DFT results

Calculations on L12 PtCo3 (1 1 1) (d_slab = 4.2 Å) with PBEsol yield an electronic density of states near the Fermi level (within about 0.2 eV) of 1.039 states/eV per atom, a spin polarization around the Fermi energy of -69.20 % and a highest spin magnetic moment among all atomic sites of 1.772 μ_B.